Simulation summary

Within HSE06, hydrogen replacing oxygen (H_{O}) in B-Nb2O5 (C2/c) (8f Wyckoff site, 2 Nb neighbours at a mean 1.94 Å, elemental reservoirs) (remark: not checked against measurements) is found to have a defect formation energy at mid-gap of 2.71 eV, an energetically most favorable charge state, Fermi level halfway between VBM and CBM of 1 e, a formation energy in the +1 charge state with the Fermi level at the valence band maximum of 0.62 eV and a formation energy in the 0 charge state with the Fermi level at the valence band maximum of 4.31 eV.
Pt solute at the Σ9(114)[1-10] STGB in bcc Mo (replacing Mo at the most compressed boundary site, coverage of one solute atom per 0.84 nm²) was studied in r2SCAN (remark: this method missed its lab check), where its segregation energy relative to a substitutional site in bulk Mo (negative = favorable segregation) equals -1.40 eV.
Within r2SCAN, a normal C-C bond near the interface between SiO2 and the polar faces of 4H-SiC (model 4) (1.1 Å into the 4H-SiC from interface 1, the Si face, (0001), of 4H-SiC against SiO2, total charge 0, reaction: C-C + HCl → C-Cl + H-C) (remark: one path at one site in one model; the end is hardly a minimum; only H's modes are counted, with one too many at the saddle; not checked against measurements) is found to have a zero-point energy correction to the forward activation energy, with hydrogen of 0.115 eV, a zero-point energy of the transition state minus that of the reactant state, with deuterium of 0.081 eV, a zero-point energy correction to the reverse barrier for hydrogen of -0.012 eV, a ZPE(transition state) − ZPE(final state) for deuterium of -0.008 eV, a zero-point energy of the products minus that of the reactants, with hydrogen of 0.127 eV and a reaction ZPE change, products minus reactants, with D of 0.090 eV.
Within r2SCAN-D4//ωB97X-D3(BJ), the gas-phase reaction Ir(Me-amd)(CO) + SiH4 → IrH(Me-amd)(SiH3)(CO) (Me-amd: N,N'-dimethylacetamidinate) (remark: the same calculation in ωB97M-V missed its lab check on transition metals' reaction enthalpies) is found to have a 298 K reaction enthalpy of -244.5 kJ/mol.
H interstitial defect in amorphous Ga2O3 (q = -1, hydroxyl site: O coordinated by Ga (1.85 Å), Ga (1.94 Å), next O 2.38 Å away from H) was studied in r2SCAN (remark: a learned potential made the glass; this method's wavenumbers just missed their lab check), where its ν_O-H (harmonic) equals 3693 cm^-1, its d(O–H) equals 0.969 Å and its Bader charge of the hydrogen atom equals 0.61 e.
Within DD-PBE0 on HSE06 geometries, interstitial Pt in alpha-quartz SiO2 (P3221) (charge +1, spin 1/2, about C2 symmetry, nucleus: O with 2 Si at 1.63 to 1.64 Å, 2.52 Å from the atom with the most spin, mean of 2 alike) is found to have an isotropic hyperfine parameter a for ¹⁷O of -32.6 MHz, an anisotropic part b of the ¹⁷O hyperfine interaction (A∥ = a_iso + 2b) of -7.72 MHz, a CQ(¹⁷O) of -5.44 MHz and a N↑ − N↓ in the atom's Voronoi cell of 0.049 electrons.
the antipolar Pbca phase of ZrO2 with Lu substituted on 12.5% of the cation sites and 3.12% of the O sites vacant for charge compensation (zero pressure, one Zr28Lu4O62 SQS) was studied in r2SCAN+rVV10, where its volume per cation site equals 34.15 Å3.
Within r2SCAN-D4//ωB97X-D3(BJ), gas-phase negative ion formation via e⁻ + WCl3Br → WCl3⁻ + Br (remark: not checked against measurements) is found to have a thermochemical onset at 0 K of 1.70 eV.
Within CCSD(T)//ωB97X-D3(BJ), the gas-phase dissociative electron attachment e⁻ + GeH3Me → GeH2Me⁻ + H (remark: not checked against measurements) is found to have a thermochemical onset at 0 K of 2.22 eV.
Within rev-vdW-DF2, the elementary step CH2C(CH)C(CH2)O* + * → CH2C(C)C(CH2)O* + H* on Ru(10-11) (remark: this method missed its lab check) is found to have an ETS − EIS, with the adsorbed reactant as initial state of 0.52 eV.
gaseous ZnCl(OMe) (name: chloro(methoxo)zinc) was studied in PBE0-D3(BJ)//ωB97X-D3(BJ) (remark: not checked against measurements), where its vertical ionization energy equals 9.93 eV, its adiabatic ionization energy equals 9.59 eV, its adiabatic electron affinity Eea equals 0.82 eV and its vertical electron detachment energy of the anion equals 2.13 eV.
Within r2SCAN+rVV10, butanal adsorbed on bare (100) face of TiN (supercell area of 1.16 nm²) is found to have a change in the cell's dipole moment on adsorption (positive if its positive end points outward) of -0.27 e Å, a work function change ΔΦ on adsorption of 0.41 eV, a zero-point correction to the adsorption energy, ΔE_ZPE of 0.02 eV and an entropy of adsorption in the harmonic approximation at 250 °C and 1 bar of -199 J/(mol K).
the gas-phase dissociative electron attachment e⁻ + SiMe3(NMe2) → SiMe3⁻ + NMe2 was studied in r2SCAN-D4//ωB97X-D3(BJ) (remark: not checked against measurements), where its thermochemical onset at 0 K equals 3.01 eV.
gaseous Si(OMe)(OEt)⁺ (doublet, cation of: ethoxo(methoxo)silicon) was studied in ωB97X-D3(BJ), where its zero-point energy correction equals 3.108 eV.
Within r2SCAN, C on Zr's site in HfZrO4 (P21) (an ordered alloy) is found to have a r_min(C–O), charge state q = -4 of 1.38 Å and a displacement of C from the lattice site in charge state -4 of 1.59 Å.
V_O near the interface of m-HfO2 (001) over amorphous SiO2 (3.4 Å into the monoclinic HfO2 from interface 1, at a site bonded to 3 Hf, Fermi level at the VBM of monoclinic HfO2, against O2 molecules) was studied in HISS (remark: one site in one model; a nearby site is lower; a lower state of another sort isn't counted; not checked against measurements), where its formation energy of the +1 charge state equals 2.14 eV.
Within r2SCAN, wurtzite AlN co-doped with Ti on 2.08% of cation sites and C on 2.08% of anion sites (unstressed single-domain crystal, disorder represented by a single Al47TiCN47 quasirandom cell) (remark: not checked against measurements) is found to have a piezoelectric modulus e33 of 1.49 C/m2, a piezoelectric modulus e31 of -0.57 C/m2, a piezoelectric modulus e15 of -0.28 C/m2 and a piezoelectric stress constant e31,f of a clamped thin film of -0.99 C/m2.
Within r2SCAN, a substitutional hydrogen dopant (H_{C}) in C (Fd-3m) (net charge +1, off-centre H in the optimised geometry) is found to have an off-centre shift of hydrogen relative to the lattice site of 0.63 Å.
Within r2SCAN, heavily Sc-doped In2O3 (Ia-3) with 3.12% substitution on the In sublattice (9.5×10²⁰ cm⁻³) (periodically repeated neutral dopants, site with 6 O neighbors and point symmetry 2, r2SCAN lattice constants of the pristine host, no SOC) (remark: not checked against measurements; another form is close in energy, and other methods may prefer it) is found to have a free carriers per dopant in the host bands of 0.00.
Within ωB97X-D3(BJ), the gas-phase reaction Hf(CH3)2Cp2 + cyclo[NHSiH2NHSiH2] → Hf(NHSiH2NHSiH2(cyclo[CHCHCHCHCH]))(CH3)2Cp (second reactant: a molecular model of a silazane ring of two Si; surface modeled: silicon nitride) is found to have a Hf–C bond distance (reacting bond, first reactant) of 2.50 Å, a Hf-C Mayer BO (reacting bond, reactant 1) of 1.67 and a q_Hirshfeld(Hf) in the first reactant of 0.53 e.
SiMe2(NMe2)2 adsorbed on W(110), with half a layer of O in threefold hollows (2×1) (coverage 0.88 per nm², intact) was studied in rev-vdW-DF2, where its shortest N(adsorbate)-W(surface) bond length equals 2.40 Å.
substitutional F on the O site in amorphous In-Ga-O (In:Ga = 1:5) (site mean) was studied in DD-PBE0 (remark: a learned potential made the glass; not checked against measurements), where its O-vacancy filling reaction energy vs. ½F2 (q_empty = 0, q_filled = +1, EF at CBM, favorable below zero) equals -3.69 eV and its O-vacancy filling reaction energy vs. ½F2 (q_empty = +2, q_filled = +1, EF at CBM, favorable below zero) equals -5.58 eV.
Within HSE06, the magnesium vacancy (V_{Mg}) in MgO (most stable geometry for each charge state) (remark: not checked against measurements) is found to have a (-1/-2) defect level above the top of the valence band of 1.05 eV, a pressure coefficient of the (-1/-2) transition level relative to the valence band maximum of 11 meV/GPa and a pressure coefficient of EC − ε(-1/-2) of 53 meV/GPa.
gaseous GeH2Me (name: dihydrido(methyl)germanium) was studied in B2GP-PLYP-D3(BJ)//ωB97X-D3(BJ) (remark: not checked against measurements), where its vertical ionization energy equals 8.11 eV, its adiabatic ionization energy equals 7.24 eV, its E(neutral) − E(anion) with both at the neutral equilibrium geometry equals 0.68 eV, its adiabatic electron affinity Eea equals 1.32 eV and its vertical electron detachment energy of the anion equals 1.86 eV.